DFT results

formula; symmetry; case; functional; ΔEf of the defect at midgap under optimal growth conditions for its formation [eV]
Na₂SiO₃; Cmc2₁; hydrogen at an interstitial site; the study of a defect (r2SCAN, against HSE06's band edges); 1.43
kesterite-type Cu₂ZnSiS₄; -; nickel substitutional on copper; the study of a defect (r2SCAN, against HSE06's band edges); 0.44